Calculated properties

[PBEsol] scandium trialuminide (Al3Sc), densely packed, square-faceted A step on the (111) facet, L12 structure, unreconstructed, one layer high, from the vicinal (112) surface with terraces 6.7 Å wide, lowest-energy edge termination in PBEsol at midway chemical potentials, whose least coordinated atom is Sc with 7 neighbours, with 0.33 more Sc atoms per period than the crystal and its terraces would have (remark: such dipoles came out smaller than the few measured ones): step dipole moment per period (positive if it lowers the work function) = 0.528 D
[RPBE on rescaled PBEsol geometries] MoSi2, step along [1-11] on the (110) surface, C11b structure, unreconstructed, one layer high, from the vicinal (4 3 -1) surface with terraces 13.7 Å wide, lowest-energy edge termination in PBEsol at midway chemical potentials, whose least coordinated atom is Si with 5 neighbours, stoichiometric (remark: such dipoles came out smaller than the few measured ones): step dipole moment per period (positive if it lowers the work function) = -0.184 D
[RPBE on rescaled PBEsol geometries] titanium mononitride (TiN) in Fm-3m, no. 225, [011]-oriented step edge on the (100) face, unreconstructed single-layer step, vicinal (9 -1 1) surface, terrace width 13.4 Å, most stable edge termination in PBEsol at mid-range chemical potentials, lowest-coordinated atom 3-fold N, excess of 0.5 N atoms per period relative to bulk plus terraces (remark: such dipoles came out smaller than the few measured ones): step dipole moment per period (positive if it lowers the work function) = -0.640 D
[r2SCAN+rVV10 on rescaled PBEsol geometries] tungsten silicide (WSi2), [1-11]-oriented step edge on the (110) face, C11b structure, unreconstructed, one layer high, from the vicinal (3 2 -1) surface with terraces 9.8 Å wide, third lowest-energy edge termination in PBEsol at midway chemical potentials, whose least coordinated atom is W with 5 neighbours, with 1 fewer Si atom per period than the crystal and its terraces would have (remark: such dipoles came out smaller than the few measured ones): step dipole moment per period (positive if it lowers the work function) = 0.317 D
[r2SCAN+rVV10 on rescaled PBEsol geometries] cobalt disilicide (CoSi2), densely packed step exposing a triangular microfacet (step B) on the (111) facet, fluorite structure, unreconstructed, terraces terminated by a complete Si-Co-Si trilayer, single-layer step, from vicinal (331) with terrace width 7.6 Å, third most stable edge termination in PBEsol at mid-range chemical potentials, lowest-coordinated atom 4-fold Co, Si deficit of 1 per period relative to bulk plus terraces (remark: run without spin, though a magnetic state lies lower; such dipoles came out smaller than the few measured ones): step dipole moment per period (positive if it lowers the work function) = 0.494 D
[RPBE on rescaled PBEsol geometries] nickel monoaluminide (NiAl) in Pm-3m, no. 221, step (edge ∥ [011]) on the (100) surface (Al termination), unreconstructed, one layer high, from the vicinal (5 -1 1) surface with terraces 10.1 Å wide, second lowest-energy edge termination in PBEsol at midway chemical potentials, whose least coordinated atom is Al with 6 neighbours, stoichiometric (remark: such dipoles came out smaller than the few measured ones): step dipole moment per period (positive if it lowers the work function) = 0.012 D
[r2SCAN+rVV10 on rescaled PBEsol geometries] copper (Cu) in Fm-3m, no. 225, [011]-oriented step edge on the (100) face, one atomic layer in height, derived from (11 -1 1) without reconstruction, steps separated by terraces of width 13.9 Å (remark: such dipoles came out smaller than the few measured ones): step dipole moment per period (positive if it lowers the work function) = 0.038 D
[LDA on rescaled PBEsol geometries] iridium (Ir) in Fm-3m, no. 225, densely packed, square-faceted A step on the (111) facet, one atomic layer in height, derived from (335) without reconstruction, steps separated by terraces of width 8.6 Å (remark: such dipoles came out smaller than the few measured ones): step dipole moment per period (positive if it lowers the work function) = 0.083 D
[RPBE on rescaled PBEsol geometries] nickel disilicide (NiSi2), densely packed, square-faceted A step on the (111) facet, fluorite structure, unreconstructed, full Si-Ni-Si trilayer termination, single-layer step on vicinal (112), terrace width 8.8 Å, second most stable edge in PBEsol at midpoint chemical potentials, lowest-coordinated edge atom 5-fold Si, 1 excess Si per period relative to bulk and terraces (remark: rough, as it depends on the slab's thickness; such dipoles came out smaller than the few measured ones): step dipole moment per period (positive if it lowers the work function) = -0.117 D
[r2SCAN+rVV10 on rescaled PBEsol geometries] molybdenum (Mo) in Im-3m, no. 229, [01-1]-oriented step edge, as found on vicinal surfaces inclined toward (111), on the (211) face, one atomic layer in height, derived from (433) without reconstruction, steps separated by terraces of width 6.3 Å (remark: such dipoles came out smaller than the few measured ones): step dipole moment per period (positive if it lowers the work function) = 0.123 D
[LDA on rescaled PBEsol geometries] ruthenium monoaluminide (RuAl) in Pm-3m, no. 221, [001]-oriented step edge on the (110) face, unreconstructed monolayer-high step on vicinal (210) with 6.3 Å wide terraces, second most favorable edge termination in PBEsol at the midpoint of the chemical potential range, 8-fold Ru as its least coordinated atom, Al-deficient by 0.5 atoms per step repeat compared with bulk plus terraces (remark: such dipoles came out smaller than the few measured ones): step dipole moment per period (positive if it lowers the work function) = 0.129 D